rhombohedral Gd4Hf3O12 [No. 146] by r²SCAN (remark: the magnetic order is undecided) => largest local moment 6.83 μ_B, net magnetization 0.00 T, ferromagnetic stabilization energy relative to the lowest competing magnetic order -2 meV per magnetic atom
orthorhombic strontium zirconate [No. 62] by DD-r2SCANH with spin-orbit coupling => calculated energy band gap 6.34 eV
cubic Al7Pd16Ti6 [No. 225] by LDA => modulus of rigidity 61 GPa, Young's modulus E 164 GPa
cubic silica [No. 221] by r²SCAN (remark: with most of the surface rearranged) => crystal elongation from the Wulff construction 1, flatness of the minimum-surface-energy crystal shape 1, fractional area of the dominant set of symmetry-equivalent faces on the Wulff polyhedron 90 %, weighted surface energy of the Wulff shape 0.69 J m-2, energy of formation of a 5 nm nanocrystal -2.857 eV/atom, particle sphericity from the Wulff construction 0.86 [experimental value: SiO2 (amorphous): mean surface energy = 0.27 J/m² (surface enthalpy)]
Sn7Ge9O24 [R3] by r²SCAN => ΔHf -1.63 eV/atom
monoclinic Al4As5InTeZn [No. 7] by HSE06 => calculated energy band gap 2.10 eV
orthorhombic N5Sc3Ti3(010) [No. 47] by r²SCAN => E_surf 1.42 J m-2
triclinic BGd16O48Ti15 [No. 1] by r2SCAN+U => largest local moment 6.85 μ_B, net magnetization 1.19 T, ferromagnetic stabilization energy relative to the lowest competing magnetic order -23 meV per magnetic atom
monoclinic AlLiNi2O6 [No. 12] by r2SCAN+U+rVV10 => modulus of rigidity 55 GPa, Young's modulus E 138 GPa
orthorhombic cesium tellurate [No. 62] by PBE0 => calculated minimum vertical gap between the valence and conduction bands 5.66 eV, calculated fundamental gap including spin–orbit effects 5.66 eV, mass per unit volume 4.36 g/cm3
hexagonal BBa3O3Sb [No. 194] by r2SCAN+rVV10 => mass per unit volume 5.04 g/cm3, decomposition energy ΔEd (compound minus competing phases) -47 meV/atom, atomisation energy per atom 5.61 eV/atom
Ba6BiSc(BO3)6 [R-3] by HSE06 => calculated minimum vertical gap between the valence and conduction bands 5.45 eV